First-principles data

Formula & Symmetry & System & experiment & Theory & Remark & Result \\
\hline
fcc Sb & - & - & - & PBEsol+SOC & - & density of states within about 0.2 eV of the Fermi level 0.681 states/eV per atom \\
Nb6CuAsP & P-6 & +2.4% biaxial strain in the (0001) plane & - & vdW-DF-cx & - & density of states within about 0.2 eV of the Fermi level 0.891 states/eV per atom \\
B19 VPt & - & pressurized to 10 GPa & - & TPSS & - & density of states within about 0.2 eV of the Fermi level 0.949 states/eV per atom; mean Fermi velocity 3.318 10⁵ m/s \\
Ir-Pt-Ni compound Ir2PtNi & Cmcm & - & - & vdW-DF2 & doubtful: the average over energy may be far from the value at the Fermi level itself, and can even change the other way & density of states within about 0.2 eV of the Fermi level 1.361 states/eV per atom \\
Bi3S4 & C2/m & - & - & SCAN+rVV10 & - & density of states within about 0.2 eV of the Fermi level 0.264 states/eV per atom \\
ordered Ba1.5Ca0.5LaN2 & Pm & pressurized to 3 GPa & - & BEEF-vdW & - & density of states within about 0.2 eV of the Fermi level 0.341 states/eV per atom \\
Ni3Au & P63/mmc & on the lattice of Ni3In & - & r2SCAN meta-GGA & - & density of states within about 0.2 eV of the Fermi level 1.164 states/eV per atom; spin polarisation near the Fermi level -73.02 %; shear modulus (Hill average) 45.40 GPa; Young's modulus (Hill average) 124.5 GPa; elastic constant C11 202.0 GPa; elastic constant C12 142.8 GPa \\
Ni3Au3Sn2 & Pm & -0.8% biaxial strain in the (001) plane & - & r2SCAN meta-GGA & - & density of states within about 0.2 eV of the Fermi level 0.490 states/eV per atom; energy relative to the unstrained cell 0.359 meV/atom; mean in-plane stress, positive in tension -0.759 GPa \\
PdFe & Pm-3m & on the lattice of CoFe & unstrained PdFe (P4/mmm): ordered moment = 2.9 μB (for Fe, neutron diffraction) & optB86b-vdW & - & density of states within about 0.2 eV of the Fermi level 1.334 states/eV per atom; mean Fermi velocity 3.095 10⁵ m/s; spin polarisation near the Fermi level -75.22 %; largest spin moment on one atom 2.726 μB \\
Hf-Ag-Cu-Al compound HfAgCuAl & F-43m & - & - & SCAN & - & density of states within about 0.2 eV of the Fermi level 0.298 states/eV per atom; mean Fermi velocity 7.944 10⁵ m/s \\
Ta-Pd-Cu compound TaPd2Cu & P4/mmm & at the lattice parameters of TaAu2Cu & - & mBEEF & - & density of states within about 0.2 eV of the Fermi level 0.553 states/eV per atom; mean Fermi velocity 4.773 10⁵ m/s \\
PrMo2Si2C & P4/mmm & -0.75% biaxial strain in the (001) plane & - & vdW-DF3-opt1 & - & density of states within about 0.2 eV of the Fermi level 0.521 states/eV per atom; energy relative to the unstrained cell 2.550 meV/atom; mean in-plane stress, positive in tension -3.372 GPa \\
Pt-Cu-Ga-Zn compound PtCuGaZn & F-43m & - & - & WC & - & density of states within about 0.2 eV of the Fermi level 0.281 states/eV per atom; mean Fermi velocity 11.21 10⁵ m/s \\
Sr-In-Bi compound Sr2InBi5 & Cmmm & [100]–[010] shear strain: +6.75% & - & r2SCAN meta-GGA & doubtful & density of states within about 0.2 eV of the Fermi level 0.605 states/eV per atom; energy relative to the unstrained cell 11.08 meV/atom \\
Cr-Sn compound CrSn & P213 & - & - & DFT (PBEsol) & not the ground state & density of states within about 0.2 eV of the Fermi level 1.041 states/eV per atom; spin polarisation near the Fermi level 7.22 %; largest spin moment on one atom 1.745 μB \\
K-Cu compound K2Cu & P6/mmm & - & - & HSE06 hybrid DFT & - & density of states within about 0.2 eV of the Fermi level 0.350 states/eV per atom; mean Fermi velocity 7.714 10⁵ m/s; elastic constant C11 7.87 GPa; elastic constant C12 14.29 GPa; elastic constant C13 0.28 GPa; elastic constant C33 19.88 GPa \\
Ta2Re & I4/mmm & on the lattice of Ta2Cr & - & HSE12 & - & density of states within about 0.2 eV of the Fermi level 0.237 states/eV per atom; mean Fermi velocity 9.830 10⁵ m/s; shear modulus (Hill average) 175.8 GPa; Young's modulus (Hill average) 448.9 GPa; elastic constant C11 625.1 GPa; elastic constant C12 194.7 GPa \\
titanium aluminum carbide Ti2Al2C3 & C2/m & - & - & WC & - & density of states within about 0.2 eV of the Fermi level 0.397 states/eV per atom \\
Ta-Mo compound Ta4Mo3 & I4/mmm & uniaxially strained by +1% along [100] & - & r2SCAN meta-GGA & - & density of states within about 0.2 eV of the Fermi level 0.835 states/eV per atom; energy relative to the unstrained cell 0.992 meV/atom; uniaxial stress, positive in tension 2.220 GPa \\
W & - & uniaxially strained by -1% along [110] & - & TM & - & density of states within about 0.2 eV of the Fermi level 0.421 states/eV per atom; mean Fermi velocity 8.032 10⁵ m/s; energy relative to the unstrained cell 2.451 meV/atom; uniaxial stress, positive in tension -4.730 GPa \\
ordered FeCo2Si1.5Ge0.5 & Pmm2 & - & - & DFT (PBEsol) & - & density of states within about 0.2 eV of the Fermi level 0.757 states/eV per atom; spin polarisation near the Fermi level -27.38 %; largest spin moment on one atom 1.970 μB \\
Ni-Cu-Zn compound NiCu6Zn & P4/mmm & +1.5% biaxial strain in (001), no Poisson relaxation & - & BLYP & - & density of states within about 0.2 eV of the Fermi level 0.351 states/eV per atom \\
Nb-Ru-Al compound NbRu2Al & P4/mmm & (100) plane strained biaxially by -1.5% & - & DFT-LDA & - & density of states within about 0.2 eV of the Fermi level 0.319 states/eV per atom; mean Fermi velocity 4.341 10⁵ m/s \\
Ta-Hf-W compound Ta3Hf2W3 & Immm & at the lattice parameters of Ta3Nb2W3 & - & DFT (PBEsol) & - & density of states within about 0.2 eV of the Fermi level 1.005 states/eV per atom \\
Ru-Ni-Co-Ga compound RuNiCoGa & F-43m & - & - & r²SCAN+rVV10 & - & density of states within about 0.2 eV of the Fermi level 0.643 states/eV per atom; mean Fermi velocity 2.814 10⁵ m/s; spin polarisation near the Fermi level -48.14 %; largest spin moment on one atom 1.625 μB \\
La2Ir3NiP4 & P-4m2 & +1.2% shear strain between [110] and [001] & - & SCAN+rVV10 & doubtful: the cell may not be fully relaxed & density of states within about 0.2 eV of the Fermi level 0.558 states/eV per atom \\
platinum palladium nickel silicide PtPd3Ni2Si3 & Amm2 & (001) plane strained biaxially by -0.75% & - & DFT (PBEsol) & - & density of states within about 0.2 eV of the Fermi level 0.230 states/eV per atom; energy relative to the unstrained cell 1.147 meV/atom; mean in-plane stress, positive in tension -1.800 GPa \\
Zr6Ge2N & P-31m & (11-20) plane strained biaxially by +2% & - & DFT (PBEsol) & - & density of states within about 0.2 eV of the Fermi level 0.905 states/eV per atom; energy relative to the unstrained cell 5.829 meV/atom; mean in-plane stress, positive in tension 2.184 GPa \\
cobalt palladium silicide CoPdSi & P63/mmc & - & - & WC & - & density of states within about 0.2 eV of the Fermi level 0.608 states/eV per atom \\
Ta2AlC MAX phase & - & pressurized to 10 GPa & - & r2SCAN meta-GGA & - & density of states within about 0.2 eV of the Fermi level 0.291 states/eV per atom \\
barium lead tantalum selenide BaPbTa2Se6 & P4/mmm & - & - & WC & doubtful & density of states within about 0.2 eV of the Fermi level 0.390 states/eV per atom \\
ordered Cd0.5Hg0.5Se & P4/mmm & - & - & HSE03 & - & density of states within about 0.2 eV of the Fermi level 0.232 states/eV per atom; mean Fermi velocity 6.309 10⁵ m/s \\